First-principles data

GGA-PBEsol predicts that D022 MoNi3 [I4/mmm, No. 139] (remark: without LO-TO splitting) has a highest zone-center phonon of 265 cm⁻¹.

GGA-PBEsol predicts that trigonal strontium iron antimonide SrFe2Sb2 [P-3m1, No. 164] (remark: without LO-TO splitting) has a highest zone-center phonon of 264 cm⁻¹.

r²SCAN gives rhombohedral mercury cadmium selenide HgCdSe2 [R3m, No. 160] (at the lattice parameters of HgZnSe2) (remark: without LO-TO splitting) a highest zone-center phonon of 223 cm⁻¹.

HSE gives cubic Co3PdMn4 intermetallic [Im-3m, No. 229] (at the lattice parameters of Co3NiMn4) (remark: without LO-TO splitting) a highest zone-center phonon of 300 cm⁻¹.

GGA-PBEsol predicts that orthorhombic Ta5Zr intermetallic [Cmmm, No. 65] (remark: without LO-TO splitting) has a highest zone-center phonon of 180 cm⁻¹.

r²SCAN predicts that trigonal MgHg3Se2Te2 [P3m1, No. 156] (P = 8 GPa) (remark: without LO-TO splitting) has a highest zone-center phonon of 320 cm⁻¹.

Experiment gives SiC (15R, R3m) at ambient pressure a highest zone-centre phonon of 965 cm⁻¹ (Raman). GGA-PBEsol gives 15R-SiC (P = 5 GPa) (remark: without LO-TO splitting) a highest zone-center phonon of 945 cm⁻¹.

GGA-PBEsol predicts that monoclinic tungsten arsenide WAs2 [C2/m, No. 12] (under uniaxial strain of +2% in the [010] direction) (remark: without LO-TO splitting) has a highest zone-center phonon of 293 cm⁻¹.

r²SCAN gives rhombohedral B2PSb [R3m, No. 160] (P = 12 GPa) (remark: without LO-TO splitting) a highest zone-center phonon of 841 cm⁻¹.

r²SCAN predicts that MgSn8 [I4/mmm] (remark: without LO-TO splitting) has a highest zone-center phonon of 168 cm⁻¹.

GGA-PBEsol predicts that hexagonal YSH [P63/mmc, No. 194] (+1% (11-20) biaxial strain) (remark: without LO-TO splitting) has a highest zone-center phonon of 1226 cm⁻¹.

rVV10 gives monoclinic ScBrI2 [Cm, No. 8] (remark: without LO-TO splitting) a highest zone-center phonon of 322 cm⁻¹.

GGA-PBEsol gives orthorhombic RhPt2 intermetallic [Immm, No. 71] (remark: without LO-TO splitting) a highest zone-center phonon of 190 cm⁻¹.

HSE predicts that tetragonal CdZn2STe2 [I-4m2, No. 119] (+3% strain along [001], no Poisson relaxation) (remark: without LO-TO splitting) has a highest zone-center phonon of 250 cm⁻¹.

r²SCAN gives orthorhombic W2IrPt intermetallic [Cmmm, No. 65] (remark: without LO-TO splitting) a highest zone-center phonon of 198 cm⁻¹.

GGA-PBEsol predicts that WTaRu6 [P-6m2] (remark: without LO-TO splitting) has a highest zone-center phonon of 240 cm⁻¹.